| Formula | Space group | Functional | Modulus of elasticity in shear [GPa] | Elastic modulus [GPa] |
|---|---|---|---|---|
| TlSnSbO6 | P42nm | r2SCAN+rVV10 | 73 | 195 |